Formula & Space group & Functional & Electron effective mass m* [m₀] \\
\hline
Na3Ba3Sb2Bi & #189 & LDA & 0.20 \\
Al4SbAs3 & #38 & PBEsol & 0.14 \\